- clean Ru(0001) vs. amorphous SiO2 with 4.1 OH/nm², initial uptake of (1,3-cyclohexadiene)(p-cymene)ruthenium with no inhibitor, precursor gas at 10 Pa: transition-state theory on optB88-vdW//r²SCAN+rVV10 (no better than guessing on published processes) (remark: r2SCAN+rVV10 missed its lab check on sticking probabilities; first steps on ideal surfaces, not a film's selectivity; one patch of a glass that a learned potential made; the limits are for a further step that takes 1 s or no time; the slab has a lower form; this approach missed its lab check on selectivity; uptake on Ru(0001) may be too high; uptake on SiO2 may be too low) lower limit of log10 of the uptake-rate ratio Ru(0001)/SiO2 at 150 °C 0.0, lower limit of log10 of the uptake-rate ratio Ru(0001)/SiO2 at 250 °C 0.0, lower limit of log10 of the uptake-rate ratio Ru(0001)/SiO2 at 350 °C 0.4, upper limit of log10 of the uptake rate on Ru(0001) over that on SiO2 at 150 °C 4.1, upper limit of log10 of the uptake rate on Ru(0001) over that on SiO2 at 250 °C 7.2, upper limit of log10 of the uptake rate on Ru(0001) over that on SiO2 at 350 °C 8.7